{"formula": "Si(100)-(2×1), with one NH2 and one H on each dimer, and every NH2 on the same side of the row", "case": "etch step (*Si)2(*SiH)Si(NH2) + H2O(g) + H2O(g) → (*Si)2Si(NH2)(OH) + *SiH2 + H2O(g) (H2O breaking the Si-Si dimer bond, with a second H2O as the proton's relay), 1.18 nm² cell", "xc": "r2SCAN+rVV10", "remark": "the saddle may be that of another motion; so low a frequency is only rough", "lower-bound value of the transition structure's imaginary frequency [cm^-1]": 143}
{"formula": "Si0.5Ge0.5(100)-2×1 with one F saturating the dangling bond of each dimer atom", "case": "etch step (*Si)GeF3 + *Ge-F → *Si + *Ge + GeF4(g) (GeF4 leaving, with a neighbour's F; once the site has reacted with 2 F2), at the Ge that starts bonded to F at 1.70, F at 1.76, F at 1.76, F at 2.27 and Si at 2.37 Å, whose 2.37 Å bond breaks, 1.22 nm² cell", "xc": "r2SCAN+rVV10", "remark": "one random arrangement of the alloy; the saddle covers only a later part of the step; so low a frequency is only rough", "lower-bound value of the transition structure's imaginary frequency [cm^-1]": 72}
{"formula": "(110)-oriented germanium in which every top surface atom carries one H atom", "case": "etch step (*Ge)(*GeH)GeCl2 + HCl(g) → (*Ge)GeCl3 + *GeH2 (HCl breaking the Ge-Ge chain bond; once the site has reacted with 1 HCl), 1.36 nm² cell", "xc": "r2SCAN+rVV10", "remark": "other bonds change too; the saddle covers only a later part of the step; so low a frequency is only rough", "lower-bound value of the transition structure's imaginary frequency [cm^-1]": 116}
{"formula": "(101) surface of α-cristobalite SiO2 with 4.9 Q³ silanols per nm²", "case": "reaction O-TaCl2(OH)2* + H2O → O-TaCl(OH)3* + HCl (co-reactant's ligand exchange; following O-H* + TaCl5 → O-TaCl4* + HCl and then O-TaCl4* + H2O → O-TaCl3(OH)* + HCl and then O-TaCl3(OH)* + H2O → O-TaCl2(OH)2* + HCl; the grafted Ta is bonded to one O and one OH of the surface), 1.63 nm² cell", "xc": "r2SCAN+rVV10", "remark": "the saddle may be that of another motion; so low a frequency is only rough", "saddle-point imaginary-mode frequency (lower bound) [cm^-1]": 42}
{"formula": "pristine (110) facet of InP", "case": "reaction In(CH3)3(g) → In(CH3)2* + CH3* (dissociative adsorption; In(CH3)2 goes to the P atom and CH3 to the In atom) at two bonded surface atoms (bare In and bare P), 1.47 nm² cell", "xc": "r2SCAN+rVV10", "remark": "other bonds change too; so low a frequency is only rough", "saddle-point imaginary-mode frequency (lower bound) [cm^-1]": 52}
{"formula": "clean GaN(10-10)", "case": "etch step PF3(g) → F (on 1 Ga) + PF2 (on 1 Ga and 1 N), with the surface's Ga-N formed, and Ga-N parted (PF3 breaking its P-F bond), 0.99 nm² cell", "xc": "r2SCAN+rVV10", "remark": "the saddle covers only a later part of the step; so low a frequency is only rough", "lower-bound value of the transition structure's imaginary frequency [cm^-1]": 66}
{"formula": "adsorbate-free amorphous InGaZnO4", "case": "reaction WF6 → WF5* + F* (dissociative adsorption), 1.16 nm² cell", "xc": "r2SCAN+rVV10", "remark": "one patch of a glass that a learned potential made; other bonds change too; so low a frequency is only rough", "saddle-point imaginary-mode frequency (lower bound) [cm^-1]": 29}
{"formula": "NH2/NH-terminated β-Si3N4(0001) (6.0 NH2/nm², 6.0 NH/nm²)", "case": "etch step (*N)2(*NH)SiCl + H2O(g) → (*N)2(*NH)Si(OH) + HCl(g) (H2O replacing Cl), 1.50 nm² cell", "xc": "r2SCAN+rVV10", "remark": "the saddle may be that of another motion; so low a frequency is only rough", "lower-bound value of the transition structure's imaginary frequency [cm^-1]": 84}